Task: estimate the perturbation theory (r2SCAN) result for Li2ZnSnS4 [Pc].
Answer: electronic contribution to the dielectric constant as entered in AMSET 4.7